DFT results

Ba2GeSbAs (P21/m), 121Sb Mössbauer spectrum | r²SCAN+rVV10 | isomer shift against InSb (Sb): -0.30 mm/s | quadrupole coupling (Sb): -12.24 mm/s | field gradient Vzz (Sb): 27.9 ×10²¹ V/m² | field gradient's asymmetry (Sb): 0.89
Ba1 Bi1 Rh1 Sb1 (Cmcm), 121Sb Mössbauer spectrum | r²SCAN+rVV10 | isomer shift against InSb (Sb): 1.11 mm/s | quadrupole coupling (Sb): 7.08 mm/s | field gradient Vzz (Sb): -16.1 ×10²¹ V/m² | field gradient's asymmetry (Sb): 0.13
Y4Bi3Sb (P2/c), 121Sb Mössbauer spectrum | r²SCAN+rVV10 | isomer shift against InSb (Sb): 1.51 mm/s | quadrupole coupling (Sb): 0.08 mm/s
Nb1 Pd6 Sb1 (P4/mmm), 121Sb Mössbauer spectrum | r2SCAN | isomer shift against InSb (Sb): 1.18 mm/s | quadrupole coupling (Sb): -0.55 mm/s | field gradient Vzz (Sb): 1.26 ×10²¹ V/m² | field gradient's asymmetry (Sb): 0.00
Cu6 Pd12 Sb1 (R-3), 121Sb Mössbauer spectrum | r2SCAN | isomer shift against InSb (Sb): 2.20 mm/s | quadrupole coupling (Sb): -1.36 mm/s | field gradient Vzz (Sb): 3.09 ×10²¹ V/m² | field gradient's asymmetry (Sb): 0.00
In3 Sb1 Ti12 (Pmmm), 121Sb Mössbauer spectrum | r2SCAN | isomer shift against InSb (Sb): 2.76 mm/s | quadrupole coupling (Sb): -0.61 mm/s | field gradient Vzz (Sb): 1.38 ×10²¹ V/m² | field gradient's asymmetry (Sb): 0.35
Hg1 K2 Rb2 Sb2 (R-3m), 121Sb Mössbauer spectrum | r²SCAN+rVV10 | isomer shift against InSb (Sb): 0.49 mm/s | quadrupole coupling (Sb): -10.40 mm/s | field gradient Vzz (Sb): 23.7 ×10²¹ V/m² | field gradient's asymmetry (Sb): 0.00
Bi3 Pd4 Sb1 Sr2 (P-4m2), 121Sb Mössbauer spectrum | r²SCAN+rVV10 | isomer shift against InSb (Sb): -0.25 mm/s | quadrupole coupling (Sb): 5.75 mm/s | field gradient Vzz (Sb): -13.1 ×10²¹ V/m² | field gradient's asymmetry (Sb): 0.00
PrNi2Sb2 (I4/mmm), 121Sb Mössbauer spectrum | r2SCAN | isomer shift against InSb (Sb): 1.73 mm/s | quadrupole coupling (Sb): -9.17 mm/s | field gradient Vzz (Sb): 20.9 ×10²¹ V/m² | field gradient's asymmetry (Sb): 0.00
C2H9Ag2N2S3Sb (Pc), 121Sb Mössbauer spectrum | r²SCAN+rVV10 | isomer shift against InSb (Sb): -1.96 mm/s | quadrupole coupling (Sb): 11.16 mm/s | field gradient Vzz (Sb): -25.5 ×10²¹ V/m² | field gradient's asymmetry (Sb): 0.15
Cd1 I1 O2 Sb1 (P2_1/m), 121Sb Mössbauer spectrum | r2SCAN | isomer shift against InSb (Sb): -4.69 mm/s | quadrupole coupling (Sb): 13.13 mm/s | field gradient Vzz (Sb): -30.0 ×10²¹ V/m² | field gradient's asymmetry (Sb): 0.47
Pd2GeSb (P21/c), 121Sb Mössbauer spectrum | r2SCAN | isomer shift against InSb (Sb): -0.97 mm/s | quadrupole coupling (Sb): 2.76 mm/s | field gradient Vzz (Sb): 6.29 ×10²¹ V/m² | field gradient's asymmetry (Sb): 1
Ac1 Cs3 O6 Sb2 (P-3m1), 121Sb Mössbauer spectrum | r²SCAN+rVV10 | isomer shift against InSb (Sb): 0.62 mm/s | quadrupole coupling (Sb): 13.03 mm/s | field gradient Vzz (Sb): -29.7 ×10²¹ V/m² | field gradient's asymmetry (Sb): 0.00
Sb1 Sc5 Zn2 (I4/mcm), 121Sb Mössbauer spectrum | r2SCAN | isomer shift against InSb (Sb): 1.88 mm/s | quadrupole coupling (Sb): 2.18 mm/s | field gradient Vzz (Sb): -4.97 ×10²¹ V/m² | field gradient's asymmetry (Sb): 0.00
Ti2FePdSb2 (I-42d), 121Sb Mössbauer spectrum | r2SCAN | isomer shift against InSb (Sb): 2.68 mm/s | quadrupole coupling (Sb): 1.88 mm/s | field gradient Vzz (Sb): -4.29 ×10²¹ V/m² | field gradient's asymmetry (Sb): 0.91
Ce3 Rb4 Sb1 Se8 (R-3m), 121Sb Mössbauer spectrum | r²SCAN+rVV10 | isomer shift against InSb (Sb): -8.09 mm/s | quadrupole coupling (Sb): 1.42 mm/s | field gradient Vzz (Sb): -3.23 ×10²¹ V/m² | field gradient's asymmetry (Sb): 0.00
KTl2SbBr6 (R3), 121Sb Mössbauer spectrum | r²SCAN+rVV10 | isomer shift against InSb (Sb): -9.82 mm/s | quadrupole coupling (Sb): 0.07 mm/s | field gradient Vzz (Sb): -0.17 ×10²¹ V/m² | field gradient's asymmetry (Sb): 0.00
NiAs-type IrSb, 121Sb Mössbauer spectrum | r2SCAN | isomer shift against InSb (Sb): 1.71 mm/s | quadrupole coupling (Sb): -2.09 mm/s | field gradient Vzz (Sb): 4.77 ×10²¹ V/m² | field gradient's asymmetry (Sb): 0.00
In1 Sb2 Ti8 (C2/m), 121Sb Mössbauer spectrum | r2SCAN | isomer shift against InSb (Sb): 1.94 mm/s | quadrupole coupling (Sb): -1.80 mm/s | field gradient Vzz (Sb): 4.11 ×10²¹ V/m² | field gradient's asymmetry (Sb): 0.33
Cs1 Mo1 O6 Sb1 (Ima2), 121Sb Mössbauer spectrum | r2SCAN | isomer shift against InSb (Sb): 8.69 mm/s | quadrupole coupling (Sb): 2.85 mm/s | field gradient Vzz (Sb): -6.51 ×10²¹ V/m² | field gradient's asymmetry (Sb): 0.32
Au1 Sb1 Yb1 (P6_3mc), 121Sb Mössbauer spectrum | r2SCAN | isomer shift against InSb (Sb): 1.09 mm/s | quadrupole coupling (Sb): 0.72 mm/s | field gradient Vzz (Sb): -1.65 ×10²¹ V/m² | field gradient's asymmetry (Sb): 0.00
Bi3 La6 Sb2 Se1 (C2/m), 121Sb Mössbauer spectrum | r²SCAN+rVV10 | isomer shift against InSb (Sb): 1.09 mm/s | quadrupole coupling (Sb): -0.50 mm/s | field gradient Vzz (Sb): 1.15 ×10²¹ V/m² | field gradient's asymmetry (Sb): 0.73
CdSb2Se4 (C2/m), 121Sb Mössbauer spectrum | r²SCAN+rVV10 | isomer shift against InSb (Sb): -6.65 mm/s | quadrupole coupling (Sb): 4.69 mm/s | field gradient Vzz (Sb): -10.7 ×10²¹ V/m² | field gradient's asymmetry (Sb): 0.09
Pd4 Sb1 (I4/m), 121Sb Mössbauer spectrum | r2SCAN | isomer shift against InSb (Sb): 1.79 mm/s | quadrupole coupling (Sb): -2.74 mm/s | field gradient Vzz (Sb): 6.25 ×10²¹ V/m² | field gradient's asymmetry (Sb): 0.00
Mo5 Sb1 V6 (Immm), 121Sb Mössbauer spectrum | r2SCAN | isomer shift against InSb (Sb): 3.28 mm/s | quadrupole coupling (Sb): -1.76 mm/s | field gradient Vzz (Sb): 4.01 ×10²¹ V/m² | field gradient's asymmetry (Sb): 0.39
In1 P1 Sb1 Sr2 (P2_1/m), 121Sb Mössbauer spectrum | r²SCAN+rVV10 | isomer shift against InSb (Sb): 0.40 mm/s | quadrupole coupling (Sb): 7.70 mm/s | field gradient Vzz (Sb): -17.6 ×10²¹ V/m² | field gradient's asymmetry (Sb): 0.06
Am2 Rb1 S8 Sb1 (Cm), 121Sb Mössbauer spectrum | r²SCAN+rVV10 | isomer shift against InSb (Sb): -3.72 mm/s | quadrupole coupling (Sb): 7.84 mm/s | field gradient Vzz (Sb): -17.9 ×10²¹ V/m² | field gradient's asymmetry (Sb): 0.69
Cu1 O1 S1 Sb1 (P4/nmm), 121Sb Mössbauer spectrum | r2SCAN | isomer shift against InSb (Sb): -8.54 mm/s | quadrupole coupling (Sb): 3.51 mm/s | field gradient Vzz (Sb): -8.00 ×10²¹ V/m² | field gradient's asymmetry (Sb): 0.00
Ba2Ag4SbAs3 (P-4m2), 121Sb Mössbauer spectrum | r2SCAN | isomer shift against InSb (Sb): -1.65 mm/s | quadrupole coupling (Sb): 13.91 mm/s | field gradient Vzz (Sb): -31.7 ×10²¹ V/m² | field gradient's asymmetry (Sb): 0.00
Mg14 Sb1 Y1 (Amm2), 121Sb Mössbauer spectrum | r2SCAN | isomer shift against InSb (Sb): -0.47 mm/s | quadrupole coupling (Sb): 8.34 mm/s | field gradient Vzz (Sb): -19.0 ×10²¹ V/m² | field gradient's asymmetry (Sb): 0.63
Cu1 Pt1 Sb1 Se3 (P2_12_12_1), 121Sb Mössbauer spectrum | r2SCAN | isomer shift against InSb (Sb): -5.22 mm/s | quadrupole coupling (Sb): 7.38 mm/s | field gradient Vzz (Sb): -16.8 ×10²¹ V/m² | field gradient's asymmetry (Sb): 0.68
Au2 S2 Sb1 (C2/m), 121Sb Mössbauer spectrum | r²SCAN+rVV10 | isomer shift against InSb (Sb): -4.03 mm/s | quadrupole coupling (Sb): 15.77 mm/s | field gradient Vzz (Sb): -36.0 ×10²¹ V/m² | field gradient's asymmetry (Sb): 0.30